SevenNet-0 (machine-learned potential) predicts that Fe2PtNi (space group Pmmm) has a B0 of 131 GPa.
PBE predicts that InGaSbAs (space group Pmm2) has a B0 of 46 GPa.
MACE-MPA-0 (machine-learned potential) gives BiNbO4 (space group Cmmm) a B0 of 158 GPa.
PBEsol predicts that rutile-type IrO2 has a B0 of 300 GPa.